## Mo3Si2 (P4/mbm, #127), on the lattice of Nb3Si2
HSE06 results
calculated band gap: 0.00 eV

## TiAu5 (Cmmm, #65)
r2SCAN results
calculated band gap: 0.00 eV

## GaSb (R-3m, #166)
vdW-DF-C09 results
calculated band gap: 0.00 eV
lab value: GaSb (zincblende, F-43m): band gap = 0.75 eV (300 K, direct)

## MgCd3Pb2O8 (R-3m, #166), on the lattice of MgCd3Sn2O8
HSE06 results
calculated band gap: 1.01 eV

## Sn2Ge3S2Se3 (R3m), -1.5% uniaxial strain along [0001]
HSE06 results
calculated band gap: 0.33 eV

## CdIn2SiN4 (I-42m, #121), at 15 GPa
GW (G0W0@HSE06) results
calculated band gap: 2.22 eV

## B2PSb (R3m, #160), +4.5% biaxial strain in the (0001) plane, other dimensions held
HSEsol results
calculated band gap: 1.14 eV

## AuHg2GaS4 (I-42m, #121)
LDA results
calculated band gap: 0.00 eV

## Al2CO (R-3m, #166), +1% biaxial strain in the (11-20) plane
HSE06 results
calculated band gap: 1.61 eV

## Mo5Ru (P4/mmm)
HSE03 results
calculated band gap: 0.00 eV

## LuScAs2O8 (I-4m2), +4.5% shear strain between [001] and [100]
HSE06 results
calculated band gap: 5.92 eV

## NaRhSe2 (P-3m1)
PBEsol results
calculated band gap: 0.53 eV